Calculated properties

1. C₂₄H₁₅F₆O₈AsS₈ (P-1): r2SCAN+rVV10 enthalpy of formation -0.47 eV/atom